Calculated properties

4H-SiC (P63mc), S on C's site next to a vacancy of C, on the hexagonal site of C and the quasi-cubic site of C, net spin 0 μB at charge +2 and 1 μB at charge +1 / r2SCAN meta-GGA (remark: such values missed their lab check) / emission linewidth at 0 K for electron capture by the +2 charge state: 0.37 eV / full width at half maximum of the emission band at 0 K for hole capture at charge +1: 0.34 eV